{"formula": "BaLa₅Sb₆ (barium lanthanum antimonide)", "sg": "C2/m", "xc": "r2SCAN+rVV10", "modulus of rigidity (G) [GPa]": 23.7, "Young's modulus [GPa]": 61.6, "Poisson coefficient": 0.30, "mass per unit volume [g/cc]": 6.00, "bulk modulus B [GPa]": 51.5, "universal anisotropy factor AU": 2.6}